DFT results

Cu₃Pt₂ (Pm), neutral Pt antisite on the Cu site (PtCu) (site 1 of 6), cell size N_atoms = 30 / GGA-PBEsol / average DOS within approximately ±0.4 eV of the Fermi level: 0.633 states/eV per atom
VW₃S₇Se (P3m1) / rVV10 / average DOS within approximately ±0.4 eV of the Fermi level: 0.167 states/eV per atom / spin polarisation near the Fermi level: -31.08 % / largest local spin magnetic moment μ_spin: 0.759 μ_B
InRh₄Mg₅ (P4/mmm), (110) surface, 6.6 Å slab / HISS (remark: doubtful) / average DOS within approximately ±0.2 eV of the Fermi level: 0.464 states/eV per atom
Hf4S2Se5Te (Pm), neutral Se vacancy (site 2 of 5), 48-atom cell / r²SCAN+D3(BJ) / mean outward relaxation of the nearest neighbours around the defect: 0.347 Å / largest displacement of a host atom: 0.376 Å
InSnGaTe3 (Fmm2) / r²SCAN / lattice constant c: 18.59 Å / crystallographic density Dx: 6.450 g/cm^3 / nearest-neighbor distance averaged over all atoms: 3.038 Å / average distance d_avg from Sn to the 5 nearest atoms: 3.074 Å
Al₃RhRu₂ (P3̄m1), (101̄0) surface, 18.2 Å slab / HSE (remark: doubtful: it includes the strain energy of another functional's geometry) / specific surface energy: 2.91 J/m^2
Be₂SrN₂ (I4/mcm), (100) surface, 5.6 Å slab / HSE12 / electron affinity (EA): 2.31 eV
Ga₂YLa (P4/mmm), neutral Y antisite on the Ga site (YGa), pure-element reservoirs, 32-atom supercell / r²SCAN / formation energy: 1.79 eV
Ni₃S₂ (R32), (0001) surface, 7.0 Å slab / r²SCAN+rVV10 (remark: doubtful: it includes the strain energy of another functional's geometry) / specific surface energy: 1.68 J/m^2
RbAuSeS2 (C2/c), (100) surface, 9.1 Å film / GGA-PBEsol (remark: doubtful: the cells may differ in a second way, such as a distortion that only some of them made, so their differences needn't come from the stated change) / IP: 4.67 eV
ordered InTe₀.₅S₀.₅, nanosheet / HSE12 (remark: doubtful) / IP: 6.32 eV
AgScSe₂ (P2₁2₁2₁), (100) surface, 7.9 Å slab / HISS+SOC / calculated smallest direct gap: 2.893 eV